{"formula": "copper(I) tetracyanoborate", "sg": "P4̄3m, #215", "case": "-4.5% uniaxial strain along [001]", "xc": "HSEsol", "remark": "without LO-TO splitting", "top zone-centre optical mode [cm^-1]": 2381}
{"formula": "ZnCd₂Al₃Bi₃Se₃", "sg": "Cm, #8", "xc": "r2SCAN", "average of the 4 shortest interatomic distances from the Se site [Å]": 2.620}
{"formula": "SrHg₂As₂", "sg": "R3̄m, #166", "xc": "PET-MAD-S 1.6 (machine-learned potential)", "remark": "doubtful: the cell is unstable against strain in DFT", "elastic modulus C11 [GPa]": 94.80, "elastic modulus C12 [GPa]": 26.06, "elastic modulus C13 [GPa]": 2.75, "elastic modulus C33 [GPa]": 25.01, "elastic modulus C44 [GPa]": -13.81}
{"formula": "LiRbNa₂S₂", "sg": "P4mm, #99", "xc": "AM05", "effective mass of electrons [m0]": 0.32}
{"formula": "CaPbTi2O6", "sg": "Pmm2", "xc": "MACE-MPA-0 (machine-learned potential)", "lowest zone-center optical phonon frequency (negative if imaginary) [cm^-1]": 76.83}
{"formula": "ordered ScTe₀.₅Se₁.₅", "sg": "P1, #1", "case": "-3% biaxial strain in the (010) plane", "xc": "HSE06", "calculated bandgap [eV]": 0.81}
{"formula": "GeSi7", "sg": "I-42m", "xc": "PBEsol", "calculated minimum vertical band gap [eV]": 0.555}
{"formula": "Cu3Au-type VIr₃", "case": "at 6 GPa", "xc": "BEEF-vdW", "remark": "without LO-TO splitting", "top zone-centre optical mode [cm^-1]": 184}